Calculated properties

* ZnMoO₄ (0 0 1) surface in P2/c, 9.7 Å film: HSEsol electron affinity 4.37 eV
* Ga₂Al₃As₂Sb₃ (112̄0) surface in R3m, 8.4 Å film: r²SCAN electron affinity 4.02 eV
* Na₂AuCoO₄ (0 1 0) surface in Amm2, 9.0 Å film: r²SCAN (remark: not the ground state) electron affinity 3.99 eV
* Bi₂SSe₂, 2D sheet: GGA-PBEsol (remark: doubtful) electron affinity 5.39 eV
* SnGeSe4 in C2/c, sheet, 1 layer: HSE12 electron affinity 5.23 eV
* MoO₂Cl₂ in Cc, 2D sheet, 1 layer: TASK electron affinity 5.81 eV
* GeSc₂Te₄ (1 0 0) surface in I4̄m2, 8.8 Å film: DFT-LDA electron affinity 4.52 eV
* Zr₃S₅Te in P31m, 2D sheet, 3 layers: rVV10 (remark: doubtful) electron affinity 5.27 eV
* NaAlSe2 in C2/m, (001) surface, 5.6 Å film: r²SCAN electron affinity 3.57 eV
* Hf₃N₄ (112̄0) surface in R3̄m, 8.5 Å film: GGA-PBEsol electron affinity 2.54 eV
* Ga₂NP (0 1 0) surface in Cm, 3.5 Å film: r²SCAN electron affinity 3.12 eV
* NaBaHgBi (1 1 0) surface in F4̄3m, 14.1 Å film: mBEEF electron affinity 3.02 eV
* Cs₂TlCl₅ (1 0 0) surface in I4mm, 7.7 Å film: r²SCAN electron affinity 4.59 eV
* Ge₃SSeTe (0 1 0) surface in Cm, 5.9 Å film: GGA-PBEsol electron affinity 4.26 eV
* Hf₃ZrS₈ in R3̄m, 2D sheet, 2 layers: rMGGAC electron affinity 5.22 eV
* SrZrSe₃ (0 1 0) surface in Pnma, 3.9 Å film: vdW-DF-cx electron affinity 4.40 eV